Calculated properties

With r²SCAN with semicore states, we obtain for an O atom (bonded to 1 Ga and 3 Zn at 1.90 to 2.04 Å) in amorphous InGaZnO4 of low density (5.24 g/cm³) (defect-free, quenched sample 7) (remark: such values missed their lab check; a learned potential made the glass) a quadrupole coupling C_Q of ¹⁷O of -1.34 MHz.